NiSi(010) surface step SiHCl$_{3}$(ad) → SiHCl$_{2}$(ad) + Cl(ad) (Ni/Si-terminated, cell edges b < a < c) by RPBE//rev-vdW-DF2 (remark: the reactant is unbound in this method, so this means little) => activation barrier relative to the adsorbed reactant 0.26 eV
Zr(CH$_{3}$)$_{2}$(ads) → Zr(CH$_{3}$)(ads) + CH$_{3}$(ads) on ZrSi$_{2}$(021) (Si termination, axis order c < a < b) by rev-vdW-DF2 (remark: this method missed its lab check; the barrier may be too low, as DFT didn't follow the whole path) => activation barrier relative to the adsorbed reactant 0.28 eV
the reaction Ru(CO)* → Ru* + CO* on Al-terminated RuAl(100) precovered with 16.7 O per nm², 1.07 nm² cell by RPBE//rev-vdW-DF2 (remark: the surface itself rearranges; the layer rearranges into a lower form than its reference; the layer has a lower arrangement that the search missed; counts from the reactant's rearranged layer; the top may be too high, as its layer is in a higher form than the reactant's; only an estimate, as no saddle converged) => activation barrier relative to the adsorbed reactant 1.54 eV
reaction HfCp2Cl* → HfCp2* + Cl* on Si-terminated HfSi(210) (axes b < c < a) by r2SCAN+rVV10//rev-vdW-DF2 (remark: the same calculation in rev-vdW-DF2 missed its lab check; the top lies below the separated reactants or products) => activation barrier relative to the adsorbed reactant 0.69 eV
AlH$_{3}$–N(CH$_{3}$)$_{3}$ bond cleavage in adsorbed AlH$_{3}$(N(CH$_{3}$)$_{3}$) on Ru(0001) precovered by 5.9 Cl/nm², giving AlH$_{3}$* + N(CH$_{3}$)$_{3}$*, surface cell area 1.02 nm² by optB88-vdW//rev-vdW-DF2 (remark: the same calculation in rev-vdW-DF2 missed its lab check on clean surfaces' barriers; the barrier may be too high, as the path starts above the reactants' lowest state) => activation barrier relative to the adsorbed reactant 1.61 eV, transition-state energy relative to the gas-phase reactant -1.86 eV, ΔE$_{TS}$ relative to the clean surface (gas-phase reference for both) 0.83 eV
the reaction Ir(MeCp)* → Ir(cyclo[C(CH2)CHCHCHCH])* + H* on Ir(100) by optB88-vdW//rev-vdW-DF2 (remark: the same calculation in rev-vdW-DF2 missed its lab check; the barrier may be too low, as DFT didn't follow the whole path) => activation barrier relative to the adsorbed reactant 0.75 eV
reaction Sc(Me-amd)3* → Sc(CH3NC(CH3)NCH2)(Me-amd)2* + H* on Al/Sc-terminated Al3Sc(111) precovered with 10.3 Sc per nm², 2.03 nm² cell, Me-amd: N,N'-dimethylacetamidinate by r2SCAN+rVV10//rev-vdW-DF2 (remark: the same calculation in rev-vdW-DF2 missed its lab check on clean surfaces' barriers; the surface itself rearranges; the barrier may be too high, as the path starts above the reactants' lowest state) => activation barrier relative to the adsorbed reactant 0.50 eV
reaction MoH2Cp2* → MoHCp2* + H* on Mo/N-terminated β-Mo2N(001) by rev-vdW-DF2 (remark: this method missed its lab check; an adsorbate's ring lies on the surface, and has nearly left its metal; it probably has a faster way to split) => activation barrier relative to the adsorbed reactant 0.46 eV
reaction H2* → 2 H* on Al/Cu-terminated η2-CuAl(001) (axes b < c < a) by rev-vdW-DF2 (remark: this method missed its lab check) => activation barrier relative to the adsorbed reactant 0.49 eV, transition-state energy relative to the gas-phase reactant 0.44 eV
CH$_{2}$CHCHCH(a) → CHCHCHCH(a) + H(a) on HfN(100)-Hf/N by RPBE//rev-vdW-DF2 => activation barrier relative to the adsorbed reactant 1.13 eV
Si(CH$_{3}$)$_{3}$(OC(CH$_{3}$)(CHC(CH$_{3}$)(O)))* dissociation to CH$_{3}$* + Si(CH$_{3}$)$_{2}$(OC(CH$_{3}$)(CHC(CH$_{3}$)(O)))* on the (111) facet of platinum by r2SCAN+rVV10//rev-vdW-DF2 (remark: the same calculation in rev-vdW-DF2 missed its lab check) => activation barrier relative to the adsorbed reactant 1.02 eV, transition-state energy relative to the gas-phase reactant -1.30 eV
the reaction Al(dmap)Cl2* → AlCl2* + dmap* on Al/Cu-terminated θ-CuAl2(101), dmap: 1-dimethylamino-2-propoxide by rev-vdW-DF2 (remark: this method missed its lab check) => activation barrier relative to the adsorbed reactant 1.43 eV, transition-state energy relative to the gas-phase reactant -0.26 eV
reaction CH$_{3}$OH* → CH$_{3}$* + OH* on Rh(111) precovered with 1.9 (EtCp) per nm², surface cell area 1.57 nm² by r2SCAN+rVV10//rev-vdW-DF2 (remark: the same calculation in rev-vdW-DF2 missed its lab check on clean surfaces' barriers; the slab's lower magnetic state isn't used) => activation barrier relative to the adsorbed reactant 2.13 eV, reverse E$_{a}$ relative to isolated adsorbed products 2.46 eV, transition-state energy relative to the gas-phase reactant 1.45 eV
the reaction SiH2Cl2* → SiH2Cl* + Cl* on Si-terminated Mo3Si(110) precovered with 8.9 Si per nm², 1.35 nm² cell by rev-vdW-DF2 (remark: this method missed its lab check on clean surfaces' barriers) => activation barrier relative to the adsorbed reactant 0.63 eV, reverse E$_{a}$ relative to isolated adsorbed products 1.52 eV, transition-state energy relative to the gas-phase reactant 0.18 eV
fragmentation of adsorbed CH$_{2}$NH$_{2}$ into CH$_{2}$ and NH$_{2}$ adspecies on Al-terminated NiAl(100) by r2SCAN+rVV10//rev-vdW-DF2 (remark: the same calculation in rev-vdW-DF2 missed its lab check) => activation barrier relative to the adsorbed reactant 1.42 eV
Al(CH$_{3}$)$_{2}$Cl* → Al(CH$_{3}$)Cl* + CH$_{3}$* over IrAl(110) terminated by Al and Ir, PF$_{3}$ precoverage 2.9 nm⁻², surface cell area 1.02 nm² by r2SCAN+rVV10//rev-vdW-DF2 (remark: the same calculation in rev-vdW-DF2 missed its lab check on clean surfaces' barriers; a bond is so stretched that an adsorbate may be little more than its pieces; it may split as it lands; the saddle has no imaginary mode on a rigid slab) => activation barrier relative to the adsorbed reactant 0.15 eV